Task: estimate the MACE-MPA-0 (machine-learned potential) result for AlInO<sub>3</sub> [P6<sub>3</sub>/mmc].
Answer: lowest optical phonon at the zone centre (negative if imaginary) 91.36 cm⁻¹

Task: estimate the WC result for a sheet of ZrPtS2Se2 (remark: doubtful).
Answer: ionization potential 5.9 eV